At the r2SCAN+rVV10 level, a surface In atom (bonded to 3 P, and to N of the adsorbate; 0.1 Å below the adsorbate-free surface's top heavy atom) beside the adsorbed product of the step NH3 → NH2* + H* (NH3 dissociates at a bond to H) on bare InP(110) (coverage 0.68 per nm²) (remark: the product may have lower forms) shows a minimum bond distance r_min(In–P) of 2.53 Å, a longest In–P bond length of 2.66 Å and an In–N(ads) bond length of 2.07 Å.